First-principles data

* AlBa2SiZn2 (P-6m2), lattice fixed to that of Ba2Zn2SiSn: HSEsol computed energy gap 0.00 eV